Calculated properties

Calculations on an O atom (neighbours Ga at 1.81 Å (which has 4 O), Zn at 1.95 Å (5 O), In at 2.16 Å (5 O); 3.08 Å from the defect) at an O vacancy holding one H (charge +1; as H on metal; the missing O was bonded to 2 In, 1 Ga and 1 Zn; nearest metals Ga at 1.8 Å, In at 2.2 Å, In at 2.6 Å, Zn at 3.6 Å and Zn at 3.7 Å) in low-density amorphous InGaZnO4 (5.53 g/cm³) with LAK ΔSCF on r²SCAN geometries (remark: not checked against measurements; a learned potential made the glass; includes a lasting rearrangement of the glass; without the cell's charged background, about 0.2 eV higher per unit of positive charge) yield a ΔBE(O 1s) relative to the O mean in the defect-free film of -0.66 eV.